Computed values

Crystal & Symmetry & System & Theory & Remark & Work function [eV] \\
\hline
TaSn$_3$S$_6$Se$_2$ & - & neutral S vacancy (V$_{S}$) (site 6 of 6) in a sheet, 36-atom simulation cell & HSE06 hybrid DFT & doubtful & 5.2 \\
(10$\bar{1}$0)-oriented CaMgCu surface & P$\bar{6}$2m & film 6.5 angstroms in thickness & HSE06 hybrid DFT & - & 2.8 \\
(0001)-oriented Pt$_3$Zn$_2$ surface & R$\bar{3}$m & film 10.6 angstroms in thickness & DFT (PBEsol) & - & 5.2 \\
SrMgAg & - & (100)-cut slab, ~8 Å thick, indexed on the ordered crystal's axes & DFT (PBEsol) & - & 3.4 \\